- BaSiN2 (space group Cmce): HSE06 magnetic moment 0.0 Bohr magnetons per atom
- GaCo2Fe8 (601) surface (space group C2/m): r2SCAN surface energy γ 2.4 J/m^2